Simulation summary

We ran AM05 on ordered Cd0.2Zn0.8O (space group #119) (remark: doubtful) and found that its hole effective mass (harmonic mean over directions) is 0.322 m_0.
We ran PBE on cubic perovskite lanthanum aluminium oxide ((001) biaxial strain, ε = +1.6%) (remark: doubtful) and found that its hole effective mass (harmonic mean over directions) is 0.924 m_0.
When BiGe2SbTe5 (space group #156) is calculated with PBE, the hole effective mass (harmonic mean over directions) is 0.058 m_0.
We ran PBE on GeInO7SiY (space group #1) (remark: doubtful) and found that its hole effective mass (harmonic mean over directions) is 2.055 m_0.
We ran GLLB-SC on SnZr2N4 (space group Imma) and found that its hole effective mass (harmonic mean over directions) is 0.706 m_0.
We ran PBE on Ca2GeN4Ti (space group #82) and found that its hole effective mass (harmonic mean over directions) is 2.025 m_0.
We ran PBEsol on ordered K0.5Li0.5Se (space group #194) and found that its hole effective mass (harmonic mean over directions) is 0.833 m_0.
We ran PBE on titanium(IV) oxide (space group #152) (+1% uniaxial deformation along [0001]) (remark: doubtful) and found that its hole effective mass (harmonic mean over directions) is 1.702 m_0. In the lab, unstrained TiO2 (anatase, I41/amd) shows a hole mass of 0.8 m_e.